DFT results

We ran transition-state theory on ωB97M-V//r²SCAN+rVV10 on the reaction O-H* + Hf(OtBu)4 → O-Hf(OtBu)3* + tBuOH (Hf(OtBu)4 = tetrakis(tert-butoxo)hafnium) at a full inhibitor layer of aniline (bound by aniline + OH* → C6H6N* + H2O; 4.2 per nm²), less one molecule per cell, on a-HfO2 with a surface OH coverage of 6.7 per nm² (1.19 nm² cell, gas at 10 Pa) (remark: not checked against measurements; a surface atom is drawn up, over an unknown barrier; one patch of a glass that a learned potential made; with estimated vibrations) and found that its log10 of the desorption rate constant of the gaseous product in s⁻¹ at 250 °C is 12.4. When the reaction O-H* + MoCp2H2 → O-MoH(C5H5)2* + H2 (MoCp2H2 = bis(cyclopentadienyl)dihydridomolybdenum) on a-SiO2 with a surface OH coverage of 4.1 per nm² (1.45 nm² cell, gas at 10 Pa) is calculated with transition-state theory on optB88-vdW//r²SCAN+rVV10 (remark: not checked against measurements; one patch of a glass that a learned potential made; the reference surface relaxed to a lower form; the slab has a lower form; the surface rearranged as it relaxed), the log10 of the desorption rate constant of the gaseous product in s⁻¹ at 250 °C is 12.4. We ran transition-state theory on optB88-vdW//r²SCAN+rVV10 on the reaction Si-H* + SiH4 → Si-SiH3* + H2 on (110)-oriented silicon terminated with one hydrogen per topmost surface atom (1.25 nm² cell, gas at 10 Pa) (remark: not checked against measurements) and found that its log10 of the desorption rate constant of the gaseous product in s⁻¹ at 250 °C is 11.6. We ran transition-state theory on ωB97M-V//r²SCAN+rVV10 on the reaction Cl* + SiHCl3 → H* + SiCl4 on (2×1)-reconstructed Si0.5Ge0.5(100) with each dimer atom capped by one Cl (1.22 nm² cell, gas at 10 Pa) (remark: not checked against measurements; one random arrangement of the alloy) and found that its log10 of the desorption rate constant of the gaseous product in s⁻¹ at 250 °C is 13.0. When the reaction Si-H* + BuSH → Si-SBu* + H2 (BuSH = butanethiol) on β-Si3N4(0001) (surface groups per nm²: 6.0 Si-H, 6.0 NH) (1.50 nm² cell, gas at 10 Pa) is calculated with transition-state theory on HSE06-D3(BJ)//r²SCAN+rVV10 (remark: not checked against measurements), the log10 of the desorption rate constant of the gaseous product in s⁻¹ at 250 °C is 12.6. We ran transition-state theory on optB88-vdW//r²SCAN+rVV10 on the reaction [C2H3O2]* + Ru(tmm)(CO)3 → [C2H3O2]Ru(tmm)(CO)2* + CO (Ru(tmm)(CO)3 = tricarbonyl(trimethylenemethane)ruthenium) at a full inhibitor layer of acetic acid (bound by AcOH → C2H3O2* + ½ H2; 7.4 per nm²) on clean (110) facet of W (1.48 nm² cell, gas at 10 Pa) (remark: not checked against measurements; with estimated vibrations) and found that its log10 of the desorption rate constant of the gaseous product in s⁻¹ at 250 °C is 12.6. We ran transition-state theory on optB88-vdW//r²SCAN+rVV10 on the reaction O-H* + Hf(NMe2)4 → O-Hf(NMe2)3* + HNMe2 (Hf(NMe2)4 = tetrakis(dimethylamido)hafnium) at a full inhibitor layer of bis(dimethylamino)dimethylsilane (bound by SiMe2(NMe2)2 + H* → SiC4H12N* + C2H7N; 2.0 per nm²), less one molecule per cell, on a-TiO2 with a surface OH coverage of 4.1 per nm² (1.46 nm² cell, gas at 10 Pa) (remark: not checked against measurements; one patch of a glass that a learned potential made; with estimated vibrations) and found that its log10 of the desorption rate constant of the gaseous product in s⁻¹ at 250 °C is 12.9. When the reaction [C6H5S]* + MoCl5 → Cl* + [C6H5S]MoCl4 at a full inhibitor layer of benzenethiol (bound by PhSH + OH* → C6H5S* + H2O; 2.7 per nm²) on a-Al2O3 with a surface OH coverage of 7.2 per nm² (1.11 nm² cell, gas at 10 Pa) is calculated with transition-state theory on optB88-vdW//r²SCAN+rVV10 (remark: not checked against measurements; in the adsorbed product the ligand only bridges to the surface; one patch of a glass that a learned potential made; the slab has a lower form; with estimated vibrations), the log10 of the desorption rate constant of the gaseous product in s⁻¹ at 400 °C is 12.2.